{"compound": "RbKNaReO4", "space_group": "I-4", "method": "DFT-LDA", "formation energy [eV atom⁻¹]": -1.87}
{"compound": "Zn2CdSTe2", "space_group": "Imm2", "system": "(100) facet, film thickness 12.6 Å", "method": "HISS+SOC", "theoretical smallest valence-to-conduction band gap at the same k-point [eV]": 2.411}
{"compound": "CrB-type GaSc", "system": "(100) facet, film thickness 4.0 Å", "method": "r2SCAN meta-GGA", "electronic DOS in a window of about ±0.2 eV centered on the Fermi energy [states/eV per atom]": 1.467}
{"compound": "MnSrSb2", "space_group": "P4/nmm", "system": "(101) facet, film thickness 4.1 Å", "method": "MACE-MPA-0 (machine-learned potential)", "remark": "not the ground state", "surface formation energy [J/m²]": 0.53}
{"compound": "AgIn3Sb2Te2", "space_group": "P-4m2", "method": "r2SCAN meta-GGA", "formation energy [eV atom⁻¹]": -0.30}
{"compound": "W2Ca3N6", "space_group": "I4/mmm", "system": "(101) facet, film thickness 3.8 Å", "method": "HSE06 hybrid DFT", "theoretical smallest valence-to-conduction band gap at the same k-point [eV]": 3.160}
{"compound": "Sn2RhLa", "space_group": "Cmcm", "system": "(100) facet, film thickness 11.3 Å", "method": "DFT (PBEsol)", "E_vac − EF [eV]": 3.78}
{"compound": "Ni2Ti4O", "space_group": "Fd-3m", "system": "Cu_Ni, on 1 of 8 sublattice sites", "method": "BEEF-vdW", "remark": "doubtful: it includes the strain energy of another functional's geometry", "substitution energy [eV]": 0.65}
{"compound": "Zr3S3Se2Te", "space_group": "P3m1", "system": "P_Se (site 2 of 2), doped with 12.5% phosphorus", "method": "TM", "electronic DOS in a window of about ±0.4 eV centered on the Fermi energy [states/eV per atom]": 0.174}
{"compound": "In5LiPr", "space_group": "P4/mmm", "method": "r2SCAN meta-GGA", "electronic DOS in a window of about ±0.4 eV centered on the Fermi energy [states/eV per atom]": 0.831, "spin polarisation in the vicinity of the Fermi level [%]": 51.53, "largest local magnetic moment (spin contribution) [Bohr magnetons]": 2.350}
{"compound": "Rb2Sb2Al2O7", "space_group": "P-3m1", "system": "F_O (5-fold site), on 1 of 14 sublattice sites", "method": "optB86b-vdW", "remark": "doubtful: it includes the strain energy of another functional's geometry", "substitution energy [eV]": 0.08}
{"compound": "TaHfN", "space_group": "P4/nmm", "method": "vdW-DF-cx", "electronic DOS in a window of about ±0.2 eV centered on the Fermi energy [states/eV per atom]": 0.478}
{"compound": "GaAu3Mg4", "space_group": "P4/mmm", "system": "(110) facet, film thickness 11.6 Å", "method": "PBEsol+D3(BJ)", "electronic DOS in a window of about ±0.2 eV centered on the Fermi energy [states/eV per atom]": 0.356}
{"compound": "Ta3HfC2", "space_group": "P63/mmc", "system": "Ta_i^{0}, 48-atom simulation cell, with respect to the elemental phases", "method": "SevenNet-l3i5 (machine-learned potential)", "defect formation enthalpy ΔHf [eV]": 5.80}
{"compound": "IrCo5Cr2", "space_group": "I4/mmm", "method": "PBEsol+DMFT", "largest long-lived d-shell local moment in the paramagnetic state [Bohr magnetons]": 1.077, "largest instantaneous d-electron local moment [Bohr magnetons]": 2.357, "quasiparticle mass enhancement": 1.929}
{"compound": "AlRbPH", "space_group": "P63mc", "system": "(11-20) facet, film thickness 4.0 Å", "method": "HLE17", "E_vac − E_VBM [eV]": 4.50}
{"compound": "Pt4VTa3", "space_group": "Fmm2", "method": "SevenNet-0 (machine-learned potential)", "Voigt–Reuss–Hill shear modulus [GPa]": 41.51, "polycrystalline Young's modulus (Hill) [GPa]": 117.6, "maximum zone-centre vibrational frequency of the computational cell [cm-1]": 173.5, "mixing energy relative to VPt and TaPt in the Pmma structure [meV/atom]": -31.82, "Poisson's ratio (Voigt–Reuss–Hill average)": 0.416, "longitudinal sound velocity vl (polycrystalline) [km/s]": 4.050}
{"compound": "Ga3GdO6", "space_group": "C2/m", "method": "MS1", "remark": "doubtful", "harmonic mean of the directional hole effective masses [m0]": 1.734}
{"compound": "orthorhombic perovskite SnCdO3", "system": "vanadium at the Sn position, on 1 of 8 sublattice sites", "method": "DD-r2SCANH", "theoretical energy gap between occupied and unoccupied states [eV]": 3.160, "total magnetic moment per cell [Bohr magnetons]": 1, "largest local magnetic moment (spin contribution) [Bohr magnetons]": 0.886}
{"compound": "Ni7Si", "space_group": "Fm-3m", "system": "V_Si^{0}, supercell of 32 atoms, under nickel-rich conditions", "method": "r2SCAN+rVV10", "defect formation enthalpy ΔHf [eV]": 1.85}
{"compound": "Al3CuLa", "space_group": "Fmm2", "method": "DFT (PBEsol)", "Debye temperature ΘD from the average sound velocity [K]": 421.3}
{"compound": "Pt2NiGe4", "space_group": "R-3m", "system": "neutral Pt vacancy, 28-atom cell, from the pure elements", "method": "r2SCAN meta-GGA", "defect formation enthalpy ΔHf [eV]": 1.80}
{"compound": "Au5Pd4", "space_group": "Immm", "system": "(001) facet, film thickness 11.9 Å", "method": "HSE06 hybrid DFT", "E_vac − EF [eV]": 5.14}
{"compound": "ordered AgCl0.5Br0.5", "space_group": "Fmm2", "system": "(010) facet, film thickness 5.9 Å", "method": "DFT (PBEsol)", "E_vac − E_VBM [eV]": 5.90}
{"compound": "Ti2ZrMoC4", "space_group": "R3m", "system": "neutral Mo-on-Zr antisite, 32-atom cell, from the pure elements", "method": "r2SCAN meta-GGA", "defect formation enthalpy ΔHf [eV]": 2.02}
{"compound": "β1-Ni3Si", "system": "(311) facet, film thickness 7.3 Å", "method": "r2SCAN+rVV10", "electronic DOS in a window of about ±0.2 eV centered on the Fermi energy [states/eV per atom]": 0.888}
{"compound": "Al2GaBAs4", "space_group": "Pmm2", "system": "Si_Ga, on 1 of 4 sublattice sites", "method": "r2SCAN meta-GGA", "substitution energy [eV]": 1.68}
{"compound": "ordered In0.875Al0.125", "space_group": "Fm-3m", "system": "V_Al^{0}, 32-atom host supercell", "method": "r2SCAN meta-GGA", "remark": "doubtful", "electronic DOS in a window of about ±0.4 eV centered on the Fermi energy [states/eV per atom]": 0.532}
{"compound": "K2RbCl3", "space_group": "Immm", "system": "(010) facet, film thickness 9.5 Å", "method": "PBE0@PBE", "theoretical band gap [eV]": 6.84}
{"compound": "AlInSrGe2", "space_group": "P3m1", "system": "Ga_Al, on 1 of 9 sublattice sites", "method": "rev-vdW-DF2", "electronic DOS in a window of about ±0.4 eV centered on the Fermi energy [states/eV per atom]": 0.152}
{"compound": "LiAuH2", "space_group": "R-3m", "system": "(11-20) surface, 11.0 Å film", "method": "mTASK", "E_vac − E_VBM [eV]": 4.78}
{"compound": "TlRuOCl4", "space_group": "C2/m", "method": "r2SCAN+rVV10", "mean atomic volume [Å³ per atom]": 20.9}